First-principles data

Formula, Space group, System, Method, Remark, Result
orthorhombic Hf2Sn, "Pnma, orthorhombic", (013) surface, r²SCAN, -, surface energy 1.6 J/m2
rhombohedral Nb2CoAl3, "R-3m, rhombohedral", -, r²SCAN, -, mean energy of a set of vacancies 2.60 eV
tetragonal InAl3Sb4, "I-42m, tetragonal", -, HSE06+D3, -, calculated least direct gap 1.77 eV; calculated band gap with spin-orbit coupling 1.37 eV; density 4.84 g/cm³; energy above competing phases 2 meV/atom
half-Heusler HfRhAs, -, (110) surface, r²SCAN, "on (110), next to As, Hf and Rh", barrier to splitting gaseous N2 in r2SCAN 1.50 eV; barrier to splitting adsorbed N2 in r2SCAN 2.31 eV; transition-state energy for splitting N2 in r2SCAN 1.500 eV; energy of N2's fragments side by side in r2SCAN -0.03 eV
hexagonal CsSc6Mg6B18, "P-62m, hexagonal", -, r2SCAN+rVV10, -, volume 15 Å³/atom
trigonal Ca2Sc2O5, "P-3m1, trigonal", -, r2SCAN+rVV10, -, volume 12 Å³/atom
rhombohedral RhPdCu3Be5, "R3m, rhombohedral", -, r²SCAN, -, adsorption energy of H by r2SCAN -0.64 eV
zircon-type ScAsO4, I41/amd, Zr on Sc's site, the study of a defect in HSE06 (with r2SCAN+rVV10's lattice and size correction), -, "dopant donor level below the conduction-band bottom, by HSE06 1.34 eV; defect's acceptor level by HSE06, above the valence-band top 4.81 eV; defect's deepest level by HSE06, from the nearer band edge 1.34 eV"